With DFT-r2SCAN, we obtain for an Ir interstitial (Ir_i) in monoclinic HfO2 (μ_tot(q = 0) = 1 μB, μ_tot(q = -1) = 0 μB, q = 0 in a metastable atomic configuration) (remark: one charge is never the lowest (negative U); such values missed their lab check) an emission width at 0 K (electron capture at charge 0) of 0.50 eV.
With DFT-r2SCAN, we obtain for Re on Zr's site in monoclinic ZrO2 in P21/c (net spin 1 μB at charge -2 and 0 μB at charge -3) (remark: one charge is never the lowest (negative U); the spin is unsure; a lower electronic state was found; one vibration describes it poorly; the host also self-traps holes; such values missed their lab check) an emission width at 0 K (hole capture at charge -3) of 0.38 eV.
With DD-r²SCAN, we obtain for a Ru dopant on an Al site (RuAl) in sapphire (Al2O3) (μ_tot(q = -2) = 1 μB, μ_tot(q = -3) = 2 μB, q = -2 in a metastable atomic configuration) (remark: one charge is never the lowest (negative U); such values missed their lab check) an emission width at 0 K (hole capture at charge -3) of 0.63 eV.
Calculations on a zinc–oxygen divacancy (VZn–VO) in monoclinic InGaZnO4 in No. 10 (ordered-cation model, O site with local environment Ga×2, Zn×2, mean 1.99 Å, N↑ − N↓ equivalent to 1 μB at q = +1 and 0 μB at q = 0) with DD-r²SCAN (remark: one charge is never the lowest (negative U); such values missed their lab check) yield an emission width at 0 K (electron capture at charge +1) of 0.52 eV.